{"compound": "added molybdenum atom in sp²-hybridized amorphous BN", "system": "net charge 0, mean of per-cell minimum-energy sites", "method": "DFT (r2SCAN)", "remark": "this method missed its lab check; the glass is a bond-switching model", "distance from Mo to its nearest atom [Å]": 2.07}
{"compound": "amorphous In-Ga-Zn oxide (In:Ga:Zn = 1:3:2)", "system": "O atom (neighbours Ga at 1.86 Å (which has 4 O), Ga at 1.91 Å (4 O), Ga at 1.93 Å (4 O)), defect-free, quenched sample 5, 1 eV broadening, energy scale calibrated to ZnO's measured peak", "method": "r2SCAN with half a core hole", "remark": "such values missed their lab check; a learned potential made the glass", "onset of the O K-edge absorption (where the cross-section reaches 0.25 Mb) [eV]": 533.20, "centroid of the O K-edge absorption (over 528 to 548 eV) [eV]": 539.25, "peak energy of the O K-edge absorption (the only peak) [eV]": 538.3}
{"compound": "P substituting for Si at the (101) twin boundary in MnP-type NiSi", "system": "0.99 solute atoms per nm²", "method": "RPBE", "remark": "not checked against measurements; a lower structure may exist", "segregation energy from the same sort of site in bulk NiSi (negative if bound) (most stable site) [eV]": -0.19}
{"compound": "4H-SiC", "space_group": "P6₃mc", "system": "Si_C-Mg_Si associate, 4H polytype, charge -1, C3v symmetry, local vibrational mode: the highest of 4, mostly of atoms other than the defect's Mg, 2-fold degenerate", "method": "RPBE at r2SCAN's lattice", "remark": "may lie within the host's longitudinal optical band", "harmonic wavenumber [cm-1]": 959}